Simulation summary

Formula	Space group	Case	Functional	Remark	Result	experiment
tetragonal AuPu2Tc	No. 123	-	r2SCAN	-	density of states at the Fermi level with spin-orbit coupling 1.65 per eV per atom	-
tetragonal BaGe2Rh2Sr	No. 99	-	r2SCAN+rVV10	-	per-atom electron population of the occupied Ba(5p) states 6.0; centroid of the occupied Ba 5p PDOS (EF = 0) -13.96 eV; per-atom electron population of the occupied Rh(4d) states 8.4; centroid of the occupied Rh 4d PDOS (EF = 0) -2.83 eV; per-atom electron population of the occupied Ge(4s) states 1.6; centroid of the occupied Ge 4s PDOS (EF = 0) -8.74 eV	-
Na3YSc2Te6	C2/m	-	r2SCAN + spin-orbit coupling	-	valence-band spin splitting 0.00 meV; linear-in-k valence-band spin-splitting parameter 0.00 eV Å; spin-orbit-induced spin splitting in the conduction band 0.00 meV; spin-splitting coefficient αCB 0.00 eV Å	-
Sc5Sn3As	P63/mcm	119Sn Mössbauer spectrum	r2SCAN	-	chemical isomer shift of tin relative to SnO2 or CaSnO3 1.83 mm/s; quadrupole splitting ΔEQ of Sn -1.02 mm/s; main component Vzz of the EFG tensor at Sn 12.0 ×10²¹ V/m²; ηQ(Sn) 0.41	-
rhombohedral Ca3Mn2O8	No. 166	-	r2SCAN+U	-	energy above hull (E_hull) 102 meV per atom; ρ 3.69 g cm⁻³	-
orthorhombic GaGe3Zr2	No. 38	-	r2SCAN	-	Bader volume averaged over Zr sites 14.6 Å^3; Bader volume averaged over Ga sites 17.6 Å^3; Bader volume averaged over Ge sites 20.6 Å^3	-
monoclinic BiFeO3	No. 6	-	r2SCAN+U	elastically unstable	ρ 7.66 g cm⁻³	BiFeO3 (rhombohedral R3c): density = 8.33 g/cm³ (powder, X-ray density, XRD Rietveld)
CsUO3Br	P21/m	-	r2SCAN shifted to the HSE06 gap + spin-orbit coupling	-	long-wavelength refractive index 1.88; optical permittivity ε_opt 3.52; refractive index n (λ = 589 nm) 1.94; birefringence in the long-wavelength limit 0.069; 589 nm birefringence 0.130; Abbe value 15	-